Calculated properties

zinc-blende gallium arsenide
functional: a fit to the RPA's screening (on r2SCAN's bands)
inverse screening length: 1.20 Å⁻¹

Hf₃SnO₈ (space group P2, no. 3)
functional: a fit to the RPA's screening (on r2SCAN's bands)
inverse screening length: 1.46 Å⁻¹

Zn2Sn2BiP3 (space group C2)
functional: a fit to the RPA's screening (on r2SCAN's bands)
inverse screening length: 1.19 Å⁻¹

Cd3TeO6 (space group P21/c)
functional: a fit to the RPA's screening (on r2SCAN's bands)
inverse screening length: 1.43 Å⁻¹

BaSm₅Al₃Si₉ON₂₀ (space group P1, no. 1)
functional: a fit to the RPA's screening (on r2SCAN's bands)
inverse screening length: 1.39 Å⁻¹

1:2 ordered perovskite barium calcium niobate
functional: a fit to the RPA's screening (on r2SCAN's bands)
inverse screening length: 1.40 Å⁻¹

zinc-blende boron arsenide
functional: a fit to the RPA's screening (on r2SCAN's bands)
inverse screening length: 1.36 Å⁻¹

Ba₂Bi₂O₅ (space group P2₁/c, no. 14)
functional: a fit to the RPA's screening (on r2SCAN's bands)
inverse screening length: 1.30 Å⁻¹